First-principles data

| crystal | space group | system | functional | result | lab value |
|---|---|---|---|---|---|
| calcium hexafluorosilicate | R$\bar{3}$, rhombohedral | +2% uniaxial deformation along [0001], cell otherwise fixed | HSE06+BSE | ground-state direct-exciton binding energy 2.211 eV; R(589 nm) 2.857 %; refractive index at 589 nm 1.407; refractive index at 193 nm 1.577; k at 193 nm 0.000 | - |
| krypton | Im$\bar{3}$m, cubic | at p = 2 GPa | HSE06+BSE | ground-state direct-exciton binding energy 1.248 eV; excitation energy of the lowest-lying bright excitonic state 7.577 eV; BSE refractive index at 589 nm 1.618 | Kr (fcc, Fm-3m) at ambient pressure: exciton binding energy = 1.53 eV (Wannier series Rydberg, fitted for n >= 2); Kr (solid, Fm-3m) at ambient pressure: refractive index = 1.367 (at 589 nm, 67 K) |
| BaAl2S4 | I422 | - | HSE06+BSE | ground-state direct-exciton binding energy 0.458 eV; excitation energy of the lowest-lying bright excitonic state 4.526 eV; BSE refractive index at 589 nm 2.216 | - |
| Zr$_3$SiO$_8$ | I$\bar{4}$2m, tetragonal | - | HSE06+BSE | ground-state direct-exciton binding energy 0.887 eV; excitation energy of the lowest-lying bright excitonic state 5.320 eV; BSE refractive index at 589 nm 2.126 | - |